Simulation summary

the gas-phase reaction Pt(CH2CHCH2)2 + CH3CH2OH → Pt(CH2CHCH2)(CH3CH2O) + CH3CHCH2 was studied in ωB97X-D3(BJ), where its Pt-O distance (new bond in the first product) equals 1.91 Å, its Pt-O Mayer bond order (new bond in the first product) equals 0.88, its Hirshfeld charge on the Pt in the first product equals 0.30 e, its H-C distance (new bond in the second product) equals 1.10 Å and its H-C Mayer bond order (new bond in the second product) equals 0.96.
Within ωB97X-D3(BJ), the gas-phase ligand exchange Pt(acac)2 + SiH2Cl2 → PtH(acac) + SiHCl2OC(CH3)(CHC(CH3)(O)) (acac: acetylacetonate) is found to have a Pt-O distance (reacting bond in the first reactant) of 1.99 Å, a Pt-O Mayer bond order (reacting bond in the first reactant) of 1.21, a Hirshfeld charge on the Pt in the first reactant of 0.34 e, a Si-H distance (reacting bond in the second reactant) of 1.47 Å, a Si-H Mayer bond order (reacting bond in the second reactant) of 0.94 and a Hirshfeld charge on the Si in the second reactant of 0.35 e.